First-principles data

Formula & Functional & Remark & Rate per path of descending the step by exchange (25 °C) [s⁻¹] & Rate per path of descending the step by exchange (100 °C) [s⁻¹] & Rate per path of descending the step by exchange (250 °C) [s⁻¹] & Rate per path of descending the step by exchange (400 °C) [s⁻¹] \\
\hline
isolated W adatom at a close-packed step edge of Ir(100) & transition-state theory on r2SCAN+rVV10 & this method missed its lab check on barriers; the adatom is metastable, as it's lower once it enters or rearranges the surface; the prefactor is assumed, and may be tenfold off & 3.7e-07 & 0.0022 & 45 & 11000 \\